Task: estimate the PBEsol result for Cu2Ge (P4/nmm, tetragonal).
Answer: volume 13.5 Å³/atom